Computed values

## reaction AlH3(N(CH3)3)* → AlH2(N(CH3)3)* + H* on Al/Ni-terminated NiAl(110) precovered with 22.4 Ni per nm², slab cell with a surface area of 0.94 nm²
optB88-vdW//rev-vdW-DF2 results
remark: the same calculation in rev-vdW-DF2 missed its lab check on clean surfaces' barriers; a bond is so stretched that an adsorbate may be little more than its pieces; an adsorbed state may be short-lived; it may split as it lands
intrinsic activation energy of the surface step, from the adsorbed reactant: 0.01 eV

## α-Al₂O₃(0001) (hydroxylated, 15.3 μ-OH/nm²), ordered monolayer of the silanetriol C4H12O3Si (O-H* + R-Si(OH)3 → O-Si(OH)2R* + H2O, R = butyl), molecules packed at 5.11 per nm², 1 to a cell
rev-vdW-DF2 results
remark: the silanes aren't cross-linked
N_gauche in the tails: 0 per cell
mean number of surface anchoring bonds: 1 per molecule
molecule–substrate bond length d(Si–O): 1.66 Å

## the gas-phase dissociation PH2Ph → PHPh + H
CCSD(T)//ωB97X-D3(BJ) results
remark: not checked against measurements
BDE at 0 K: 3.25 eV

## carbon at the Σ9 (221)[11̄0] symmetric tilt grain boundary in fcc rhodium, 1 solute atom per 0.87 nm²
RPBE results
remark: only its sign in r2SCAN was checked against measurements
Rice-Wang change in cleavage work per impurity atom (negative when embrittling), impurity at its minimum-energy site on either cleaved surface: -0.32 eV

## the aqueous cleavage of the Si-N bond of Si(OH)3-N(SiH3)2 (a cluster model of silicon nitride) by HO2⁻ (keeping its O-O bond), 3 further explicit waters, etchant at 1 mol/L, associative path
ωB97M-V/C-PCM//B3LYP-D4 results
remark: this method missed its lab check; the change with temperature is unreliable; ωB97M-V's Si-N barriers are far below those from measured etch rates
log10 of the Eyring rate constant per bond (s⁻¹) at 80 °C and 1 M etchant: 2.6

## phosphosilicate glass (PSG) with P:Si = 1:8 (Si₃₂P₄O₇₄ model), reaction Si-O + HF → Si-F + H-O of one molecule with one Si-O bond, in the reactant complex for cleavage of one typical Si–O bond (length 1.62 Å, Si–O–Si angle 148°, Si center bound to 4 O, departing O to 2 Si)
r²SCAN+rVV10 results
remark: the glass is a bond-switching model
separation between the Si under attack and the departing O: 1.63 Å
distance between the attacked Si and the F of the molecule: 2.68 Å
internuclear distance r from the transferred H to the F of the attacking molecule: 0.96 Å
O(leaving)–H(transferred) distance: 3.24 Å

## diamond cubic Si (Fd-3m), Li on Si's site
HSE06 results
remark: a charge may not be stable
double acceptor level (-/2-) above E_v: 1.06 eV
double acceptor level (-/2-) below E_c: 0.08 eV

## amorphous Ga-Zn oxide (Ga:Zn = 1:1), O atom (bonded to 1 Ga and 2 Zn; to 1 Ga and 3 Zn without the defect; 2.92 Å from the defect) at an O vacancy holding two H (charge 0; as two H on metals; the missing O was bonded to 2 Ga and 1 Zn; nearest metals Ga at 1.8 Å, Zn at 1.9 Å, Ga at 2.2 Å, Zn at 3.2 Å and Ga at 3.2 Å)
HSE06 on r²SCAN geometries results
remark: such values missed their lab check; a learned potential made the glass
¹⁷O QCC (C_Q): 5.36 MHz

## ZrO₂ with the monoclinic P21/c structure, Cr acceptors on 18.8% of the cation sublattice, O-site vacancies (4.69%) providing charge compensation, zero stress, one Zr₂₆Cr₆O₆₁ special quasirandom structure (SQS)
HSE06 results
remark: not checked against measurements
orientationally averaged ε_∞: 4.53

## β-Si3N4(0001) with 6.0 OH and 6.0 NH per nm², Mo(CO)6 adsorbed, 1.50 nm² cell, gas at 10 Pa
transition-state theory on optB88-vdW//r²SCAN+rVV10 results
remark: not checked against measurements; the slab has a lower form
log10 of the fractional coverage of physisorbed or chemisorbed intact molecules in equilibrium with the gas at 250 °C, not counting reactions: -7.3

## bare NiSi(010), in the setting Pnma, whose b is the shortest axis, surface Ni atom (bonded to 4 Si, and to C of the adsorbate; 0.3 Å above the adsorbate-free surface's top heavy atom; one of 2 alike) beside intact adsorbed W(CO)6, coverage 0.89 per nm²
RPBE ΔSCF on r²SCAN+rVV10 geometries results
remark: its lab check passed, but had no case like this; the thin slab distorts; the surface is metastable, as it has a lower form; a bond of the surface opens
Ni 2p3/2 chemical shift referenced to the substrate's own Ni 2p3/2 line: -0.33 eV

## non-crystalline InGaZnO₄ carrying 6.9 OH per nm² of surface, Si atom (in Cl5Si2; bonded to 2 Cl and Si, and to O of the surface) of the adsorbed product of the step O-H* + Si2Cl6 → O-Si(SiCl3)Cl2* + HCl (SiCl3 = trichlorosilyl), surface coverage 0.86 nm⁻²
HSE06 ΔSCF on r²SCAN+rVV10 geometries results
remark: its lab check passed, but had no case like this; one small patch, and a learned potential made the glass; the surface is metastable, as it has a lower form; the product may have lower forms
E_B(Si 2p3/2) (adsorbate-free surface E_vac = 0, calibrated to one experimental line): 107.57 eV

## the gas-phase reaction Ru(allyl)2(cod) + NH3 → Ru(allyl)(NH2)(cod) + propene, cod: 1,5-cyclooctadiene
ωB97M(2)//PBE0-D3(BJ) results
remark: not checked against measurements
reaction enthalpy at 298 K: 107.1 kJ/mol

## aqueous Si-N scission with HF as the etching species (Si(NH₂)₃-N(CH₃)SiH₃ cluster for SiCN), explicit solvation by 3 further H2O, 1 mol dm⁻³ etchant, by an associative mechanism
r²SCAN-D4/SMD//B3LYP-D4 results
remark: this method missed its lab check; in ωB97M-V/SMD it lies below a neighboring minimum, so is no barrier from that side
TS2 free energy referenced to the free reactants (H-transfer step, T = 25 °C): -16.9 kJ/mol

## the gas-phase dissociative electron attachment e⁻ + Sn(OH)(dmap) → Sn(OH) + dmap⁻, dmap: 1-dimethylamino-2-propoxo
PBE0-D3(BJ)//ωB97X-D3(BJ) results
remark: not checked against measurements
0 K thermochemical threshold energy: 2.32 eV

## gas-phase dissociative electron attachment e⁻ + AlMe2(OH2) → AlMe(OH2) + CH3⁻
r²SCAN-D4//ωB97X-D3(BJ) results
remark: not checked against measurements
0 K thermochemical threshold energy: 2.35 eV